| Compound | Space group | Case | Method | Remark | Result |
|---|---|---|---|---|---|
| tetragonal Ir3 Ti1 Y2 | P4/mmm | - | PET-MAD-S 1.6 (machine-learned potential) | - | G_Hill 58.14 GPa; Young's modulus (Voigt–Reuss–Hill average) 154.8 GPa; C11 230.2 GPa; C12 107.7 GPa; C13 109.8 GPa; C33 267.1 GPa |
| BaSiOSe2 | P212121 | on the lattice of SrSiOSe2 | GGA-PBEsol | - | G_Hill 21.11 GPa; Young's modulus (Voigt–Reuss–Hill average) 55.35 GPa; Hill-averaged Poisson ratio 0.311; polycrystalline longitudinal sound velocity 3.954 km/s; S-wave velocity of the polycrystalline material 2.070 km/s |
| tetragonal Ca1 In7 Ir2 | I4/mmm | - | PET-OMat-S (machine-learned potential) | - | G_Hill 24.74 GPa; Young's modulus (Voigt–Reuss–Hill average) 65.82 GPa; C11 103.2 GPa; C12 43.07 GPa; C13 48.19 GPa; C33 95.92 GPa |
| orthorhombic ordered Cs0.5Na0.5Mg0.5Cd0.5Bi | Pmm2 | - | MACE-MPA-0 (machine-learned potential) | - | G_Hill 6.00 GPa; Young's modulus (Voigt–Reuss–Hill average) 16.02 GPa; Hill-averaged Poisson ratio 0.335; polycrystalline longitudinal sound velocity 2.139 km/s; S-wave velocity of the polycrystalline material 1.066 km/s; Debye characteristic temperature from elastic data 106.7 K |
| orthorhombic Be1 Mg3 Se2 Te2 | Pmm2 | - | SevenNet-l3i5 (machine-learned potential) | - | G_Hill 17.54 GPa; Young's modulus (Voigt–Reuss–Hill average) 45.92 GPa; Hill-averaged Poisson ratio 0.309; polycrystalline longitudinal sound velocity 4.143 km/s; S-wave velocity of the polycrystalline material 2.177 km/s; Debye characteristic temperature from elastic data 239.3 K |
| Cr5Ir | P4/mmm | - | PET-OMat-S (machine-learned potential) | - | G_Hill 102.0 GPa; Young's modulus (Voigt–Reuss–Hill average) 264.0 GPa; C11 371.1 GPa; C12 106.1 GPa; C13 158.7 GPa; C33 329.9 GPa |
| tetragonal Al3 Mg1 | I4/mmm | at the lattice parameters of VAl3 | PET-OMat-S (machine-learned potential) | - | G_Hill 52.52 GPa; Young's modulus (Voigt–Reuss–Hill average) 139.0 GPa; C11 202.7 GPa; C12 143.4 GPa; C13 83.49 GPa; C33 175.8 GPa |
| PbCd2S3 | C2/c | - | PET-OMAD-S (machine-learned potential) | - | G_Hill 28.63 GPa; Young's modulus (Voigt–Reuss–Hill average) 74.69 GPa; Hill-averaged Poisson ratio 0.305; polycrystalline longitudinal sound velocity 3.884 km/s; S-wave velocity of the polycrystalline material 2.059 km/s; Debye characteristic temperature from elastic data 245.8 K |
| monoclinic Bi1 Cs2 O4 Sb1 | C2 | - | MACE-MPA-0+D3(BJ) (machine-learned potential) | doubtful: it relaxed to a cell whose proportions differ from the given one's by over 8% | G_Hill 12.83 GPa; Young's modulus (Voigt–Reuss–Hill average) 32.87 GPa; Hill-averaged Poisson ratio 0.281; polycrystalline longitudinal sound velocity 2.694 km/s; S-wave velocity of the polycrystalline material 1.488 km/s; Debye characteristic temperature from elastic data 171.9 K |
| orthorhombic Al1 Cu2 Rh2 Ti3 | Pmm2 | - | PET-OMat-S (machine-learned potential) | - | G_Hill 43.53 GPa; Young's modulus (Voigt–Reuss–Hill average) 118.0 GPa; Hill-averaged Poisson ratio 0.355; polycrystalline longitudinal sound velocity 5.228 km/s; S-wave velocity of the polycrystalline material 2.478 km/s; Debye characteristic temperature from elastic data 338.5 K |
| trigonal Ga1 In1 N1 Sb1 | P3m1 | - | SevenNet-l3i5 (machine-learned potential) | - | G_Hill 14.67 GPa; Young's modulus (Voigt–Reuss–Hill average) 40.45 GPa; C11 71.39 GPa; C12 47.61 GPa; C13 40.76 GPa; C33 101.7 GPa |
| tetragonal C4 Ti1 V5 | P4/m | - | GFN1-xTB (tight binding) | - | G_Hill 60.97 GPa; Young's modulus (Voigt–Reuss–Hill average) 163.6 GPa; C11 240.8 GPa; C12 144.9 GPa; C13 123.9 GPa; C33 286.8 GPa |
| tetragonal N4 Rb2 Ti1 W1 | I-4 | - | GGA-PBEsol | doubtful: the cell is unstable against strain in DFT | G_Hill 10.68 GPa; Young's modulus (Voigt–Reuss–Hill average) 30.14 GPa; C11 113.7 GPa; C12 20.06 GPa; C13 40.81 GPa; C33 79.47 GPa |
| orthorhombic Pd1 Se1 Si1 | Pca2_1 | at the lattice parameters of PdSiS | r²SCAN | - | G_Hill 73.39 GPa; Young's modulus (Voigt–Reuss–Hill average) 193.2 GPa; Hill-averaged Poisson ratio 0.316; polycrystalline longitudinal sound velocity 6.166 km/s; S-wave velocity of the polycrystalline material 3.196 km/s |
| trigonal C1 Mn6 | P-31m | - | MACE-MPA-0 (machine-learned potential) | - | G_Hill 82.99 GPa; Young's modulus (Voigt–Reuss–Hill average) 213.0 GPa; C11 287.9 GPa; C12 103.2 GPa; C13 98.38 GPa; C33 296.5 GPa |
| SnGe9Si2 | P-4m2 | - | GFN1-xTB (tight binding) | - | G_Hill 31.27 GPa; Young's modulus (Voigt–Reuss–Hill average) 81.48 GPa; C11 111.8 GPa; C12 43.12 GPa; C13 52.87 GPa; C33 98.93 GPa |
| cubic Au1 Sb1 Sr2 | Fm-3m | - | WC | - | G_Hill 25.65 GPa; Young's modulus (Voigt–Reuss–Hill average) 64.30 GPa; C11 87.18 GPa; C12 21.52 GPa; C44 21.74 GPa |
| Ru4Ni3 | I4/mmm | - | PET-OMat-S (machine-learned potential) | - | G_Hill 123.4 GPa; Young's modulus (Voigt–Reuss–Hill average) 316.3 GPa; C11 441.0 GPa; C12 100.3 GPa; C13 195.9 GPa; C33 309.7 GPa |
| CdHgSTe | P3m1 | - | Stillinger-Weber (force field) | - | G_Hill 21.07 GPa; Young's modulus (Voigt–Reuss–Hill average) 55.12 GPa; C11 70.67 GPa; C12 31.49 GPa; C13 34.74 GPa; C33 91.51 GPa |
| tetragonal Ag4 In1 Sc5 | P4/mmm | - | SevenNet-l3i5 (machine-learned potential) | - | G_Hill 18.82 GPa; Young's modulus (Voigt–Reuss–Hill average) 51.71 GPa; C11 82.69 GPa; C12 56.86 GPa; C13 63.43 GPa; C33 81.73 GPa |
| Ba5BiAsO2 | Cm | - | SevenNet-0+D3(BJ) (machine-learned potential) | - | G_Hill 15.23 GPa; Young's modulus (Voigt–Reuss–Hill average) 39.17 GPa; Hill-averaged Poisson ratio 0.286; polycrystalline longitudinal sound velocity 3.021 km/s; S-wave velocity of the polycrystalline material 1.654 km/s; Debye characteristic temperature from elastic data 170.8 K |
| orthorhombic Pd5 Sn1 | Pmmn | at the lattice parameters of Pd5Al | PET-OMAD-S (machine-learned potential) | - | G_Hill 65.96 GPa; Young's modulus (Voigt–Reuss–Hill average) 181.2 GPa; Hill-averaged Poisson ratio 0.374; polycrystalline longitudinal sound velocity 5.103 km/s; S-wave velocity of the polycrystalline material 2.291 km/s; Debye characteristic temperature from elastic data 316.7 K |
| cubic Ge6 O8 Si1 | F-43m | - | SevenNet-0 (machine-learned potential) | - | G_Hill 19.02 GPa; Young's modulus (Voigt–Reuss–Hill average) 48.32 GPa; C11 54.33 GPa; C12 25.39 GPa; C44 22.84 GPa; Hill-averaged Poisson ratio 0.270 |
| trigonal ordered Ba0.5Sr0.5LiSb | P-3m1 | - | PET-MAD-S 1.6 (machine-learned potential) | - | G_Hill 23.74 GPa; Young's modulus (Voigt–Reuss–Hill average) 57.12 GPa; C11 73.04 GPa; C12 13.36 GPa; C13 20.82 GPa; C33 40.14 GPa |